Zr8N2O3 (C2/m), (110) face, 5.5 Å film | DFT-r2SCAN | density of states within about 0.2 eV of the Fermi level: 0.777 states/eV per atom
ScGa2F9 (P-3m1) | evGW0@r2SCAN | calculated band gap: 10.87 eV
Pt7Ag2 (P-31m), (0001) face, 6.9 Å film | DFT-PBEsol (remark: doubtful) | density of states within about 0.2 eV of the Fermi level: 1.403 states/eV per atom
CoPt (R3m), Ni substitutional on Co (site 3 of 4), 6.25% Ni | DFT-PBEsol | density of states within about 0.4 eV of the Fermi level: 1.131 states/eV per atom | spin polarisation near the Fermi level: -48.98 % | net spin moment of the cell: 31.42 μB | largest spin moment on one atom: 1.923 μB
VW4Si3 (I4/mcm), (101) surface, 8.6 Å film | DFT-r2SCAN | surface energy: 2.53 J/m2
Sn2Ge8S2Te7Se (Pm) | DFT-PBEsol (remark: doubtful: the gap is so narrow that the bands may be inverted) | hole mass (harmonic mean over directions): 0.063 m_e
CsO3Br (R3m), (11-20) face, 16.1 Å film | DFT-r2SCAN | surface energy: 0.21 J/m2
CV2 (P-3m1), Br substitutional on C, 1 in 9 | r2SCAN+SOC | density of states within about 0.4 eV of the Fermi level: 0.643 states/eV per atom
BaCa3Pd (I4mm), Co substitutional on Pd, 1 in 5 | DFT-r2SCAN | lattice constant a: 5.789 Å | lattice constant c: 11.68 Å | mean distance from the doped site to its 6 nearest neighbours: 2.799 Å | change in volume per atom: -1.917 %
La2Ir3CuAl4 (C222), neutral antisite Cu on the La sublattice, 30-atom cell, from the pure elements | DFT-HSE06 (remark: doubtful: it includes the strain energy of another functional's geometry) | formation energy: 3.34 eV
V4AlSe8 (F-43m), Mo substitutional on vanadium, 1 in 8 | DFT-r2SCAN (remark: doubtful: the cells may be in different spin or electronic states, so their differences needn't come from the stated change) | substitution energy: 0.42 eV
Ru3Ir (Imm2), (100) face, 8.1 Å film | DFT-PBEsol | work function: 4.67 eV
beta-NaFeO2-type magnesium silicon nitride, Na substitutional on Mg, 1 in 8 | PET-OMat-S (machine-learned potential) | substitution energy: 2.78 eV
Ga5As3Sb2 (I-4m2), (100) face, 6.2 Å film | DFT-r2SCAN | calculated band gap: 0.21 eV [lab value: GaAs0.6Sb0.4 (alloy, F-43m): band gap 0.95 eV (298 K, E0 transition; flash-evaporated films and bulk samples, optical measurement)]
Y3Cu2Zn4 (C2/m), (001) face, 15.1 Å film | DFT-HSE06 (remark: doubtful: it includes the strain energy of another functional's geometry) | surface energy: 1.00 J/m2
CaHfN2 (R-3m) | LAK | volume: 13.2 Å³/atom
SrMgPtGa2 (Imm2), (100) face, 4.4 Å film | DFT-r2SCAN | calculated band gap: 0.00 eV
CsTlO2 (R-3m), (11-20) face, 3.5 Å film | DFT-r2SCAN | ionization potential: 4.31 eV
BaAgSF (P4/nmm), As substitutional on S, 1 in 8 | r2SCAN+D4 (remark: doubtful) | net spin moment of the cell: 0.333 μB | largest spin moment on one atom: 0.099 μB
LaPdCuGa (R3m) | HSE12s | density of states within about 0.2 eV of the Fermi level: 0.581 states/eV per atom | mean Fermi velocity: 4.858 10⁵ m/s
Pt5Cu6 (P1), neutral Cu-on-Pt antisite (site 4 of 5), 33-atom cell | DFT-r2SCAN | mean outward shift of the defect site's first shell of neighbours: -0.034 Å | largest shift of a host atom: 0.073 Å
InGa3Al2N6 (C2), (100) face, 9.6 Å film | DFT-r2SCAN | ionization potential: 5.89 eV
Mn3SnGe2 (P6/mmm) | DFT-r2SCAN | density of states within about 0.4 eV of the Fermi level: 0.448 states/eV per atom | spin polarisation near the Fermi level: -19.27 % | largest spin moment on one atom: 2.519 μB
PdSnSe3 (P21/m), sheet, 1 layer | optB88-vdW | formation energy: -0.24 eV/atom
TiSn3S8 (P2/m) | PET-OMAD-S+D3(BJ) (machine-learned potential) (remark: doubtful: it relaxed to a cell whose proportions differ from the given one's by over 8%) | bulk modulus: 47 GPa
K2Al2SeS3 (P1) | HSE06+BSE | median energy of the optical transitions: 6.619 eV
La2Ni3Ga2 (P21/m) | DFT-PBEsol | density of states within about 0.4 eV of the Fermi level: 0.673 states/eV per atom
RuCoAl (F-43m), neutral antisite Al on the Co sublattice, 24-atom cell, from the pure elements | DFT-PBEsol | formation energy: -1.41 eV
MgHgZn6S4Se4 (Fmm2) | DD-r2SCANH+SOC | calculated band gap: 2.64 eV
Ba3Ca (P-6m2), (11-20) face, 4.2 Å film | DFT (LDA) (remark: doubtful: a label or description may not fit the structure that was computed) | density of states within about 0.2 eV of the Fermi level: 1.908 states/eV per atom
Sr3Bi2O (Cmcm), (110) face, 11.3 Å film | DFT-HSE06 | calculated band gap: 0.00 eV
Pt4Au (C2/m) | WC | density of states within about 0.4 eV of the Fermi level: 1.270 states/eV per atom